{"compound": "triclinic C18H15AgN4O4", "space_group": "P-1, no. 2", "method": "r²SCAN+rVV10", "field gradient Vzz (Ag) [×10²¹ V/m²]": -23.5, "field gradient's asymmetry (Ag)": 0.12}
{"compound": "orthorhombic dipotassium fluorophosphate (K2PO3F)", "space_group": "Pnma, no. 62", "method": "DFT (r2SCAN)", "field gradient Vzz (P) [×10²¹ V/m²]": 9.90, "field gradient's asymmetry (P)": 0.04, "field gradient Vzz (F) [×10²¹ V/m²]": 15.6, "field gradient's asymmetry (F)": 0.03}
{"compound": "hexagonal CaInPt2", "space_group": "P63/mmc, no. 194", "method": "DFT (r2SCAN)", "field gradient Vzz (Ca) [×10²¹ V/m²]": -1.67, "field gradient's asymmetry (Ca)": 0.00, "quadrupole coupling size (Ca) [MHz]": 1.65, "highest NQR line (Ca) [MHz]": 0.353, "field gradient Vzz (In) [×10²¹ V/m²]": 16.6, "field gradient's asymmetry (In)": 0.00}
{"compound": "rhombohedral Mn3S6V", "space_group": "R3, no. 146", "method": "DFT (r2SCAN)", "field gradient Vzz (V) [×10²¹ V/m²]": -0.02}